First-principles data

Calculations on Li2MgF4 (lithium magnesium fluoride) (space group P4122) (ion: Li, by: vacancy, directions: 3) with a learned potential (on structures that it relaxed and DFT didn't) yield a Li vacancy migration barrier for 3D diffusion (machine-learning potential) of 0.66 eV.